With HSE, we obtain for nitrogen substituting for oxygen near the interface of amorphous Al2O3 on amorphous InGaZn4O7 (within a-InGaZn4O7, 2.2 Å beyond interface 1, first shell of 4 Zn) (remark: one site in one model; the glass itself may hold the carrier; this method missed its lab check) a thermodynamic transition level ε(0/-1) relative to the valence band maximum of amorphous InGaZn4O7 of 1.76 eV, an E_C − E_t (0/-1, a-InGaZn4O7) of 0.72 eV, a thermodynamic transition level ε(0/-1) relative to the valence band maximum of amorphous Al2O3 of 1.55 eV and an E_C − E_t (0/-1, a-Al2O3) of 3.89 eV.